[r2SCAN+rVV10 with HSE06 band edges] orthorhombic Sr₃GeO(010)/monoclinic LuNbO₄(010) heterointerface: valence band offset (Sr₃GeO relative to LuNbO₄) = 4.79 eV, conduction band offset (Sr₃GeO relative to LuNbO₄) = 0.247 eV
[r2SCAN+rVV10 with HSE06 band edges] orthorhombic Ta₃N₅(001)/rhombohedral RbLuO₂(101̄4) heterointerface: valence band offset (Ta₃N₅ relative to RbLuO₂) = 2.04 eV, conduction band offset (Ta₃N₅ relative to RbLuO₂) = -0.891 eV
[r2SCAN+rVV10 with HSE06 band edges] cubic Ca₃SnO(100)/SnSe(010) [Cmcm] heterointerface: valence band offset (Ca₃SnO relative to SnSe) = 1.35 eV, conduction band offset (Ca₃SnO relative to SnSe) = 1.10 eV
[r2SCAN+rVV10 with HSE06 band edges] monoclinic HfSe₃(001)/cubic CdTe(110) heterointerface: valence band offset (HfSe₃ relative to CdTe) = -0.299 eV, conduction band offset (HfSe₃ relative to CdTe) = -0.764 eV
[r2SCAN+rVV10 with HSE06 band edges] cubic KCl(100)/rhombohedral Bi₂GeTe₄(0001) heterointerface: valence band offset (KCl relative to Bi₂GeTe₄) = -2.27 eV, conduction band offset (KCl relative to Bi₂GeTe₄) = 3.98 eV
[r2SCAN+rVV10 with HSE06 band edges] 4H SiC(112̄0)/monoclinic TaON(100) heterointerface: valence band offset (SiC relative to TaON) = 1.13 eV, conduction band offset (SiC relative to TaON) = 1.20 eV
[r2SCAN+rVV10 with HSE06 band edges] cubic LiCl(100)/cubic NaCl(100) heterointerface: valence band offset (LiCl relative to NaCl) = -0.199 eV, conduction band offset (LiCl relative to NaCl) = 1.01 eV
[r2SCAN+rVV10 with HSE06 band edges] F-43m CuI(110) on Pnma SnSe(100), fit 2: valence band offset (CuI relative to SnSe) = -0.258 eV, conduction band offset (CuI relative to SnSe) = 1.32 eV